Simulation summary

Within one-shot HSE06 on r²SCAN+rVV10 orbitals and geometries, a free-standing (101) film of 6 cation layers cut from rutile (P42/mnm) TiO2 (2×1 cell, with 1 NH3 taken up on each face per 50 Å² cell) (remark: not checked against measurements) is found to have a surface energy (mean of both faces, relative to the crystal and free NH3 at 0 K) of 0.7 J m-2 and a ΔE_ads per NH3 vs. the bare slab (exothermic if negative) of -1.224 eV.

Within r²SCAN-D4/SMD//B3LYP-D4, the aqueous cleavage of the Si-O bond of SiH2(OH)-OSiH3 (a cluster model of hydrogen silsesquioxane) by HF with H3O⁺ (3 further explicit waters, etchant at 1 mol/L, its parts already together, associative path) (remark: this method missed its lab check; the change with temperature is unreliable) is found to have a log10(k_Eyring/s⁻¹) per bond at 80 °C with 1 mol/L pre-associated etchant of 2.9.